Computed values

Q: What does DFT (r2SCAN) give for Ga2MgN4Si (space group Pmn2_1)?
A: The shear modulus is 113 GPa and the Young's modulus is 283 GPa.

Task: estimate the hybrid DFT (HSE06) result for NaSr4SiS4 (space group P-42m).
Answer: theoretical Eg (direct) 1.10 eV and theoretical band gap including spin-orbit coupling 0.70 eV

Q: What does r2SCAN+D4 give for Ag14Br18HLi3 (space group P31m)?
A: The volume per atom is 27.5 Å^3/atom.

Q: What does hybrid DFT (HSE06) give for AsO3Tl3 (space group R3m)?
A: The theoretical Eg (direct) is 2.61 eV.

Q: What does r2SCAN+rVV10 give for GaOSbSr (space group P6_3mc)?
A: The theoretical bandgap energy is 1.22 eV.

Q: What does hybrid DFT (HSE06) give for Cl2O6Tb4 (space group R-3m) (remark: 4f moments left out)?
A: The magnetization M is 0.00 Bohr magnetons per atom.

Q: What does hybrid DFT (HSE06) give for AuO4V (space group C2/c)?
A: The magnetization M is 0.00 Bohr magnetons per atom.

Q: What does r2SCAN+rVV10 give for N8P4PbSn (space group Pc)?
A: The volume per atom is 12.9 Å^3/atom.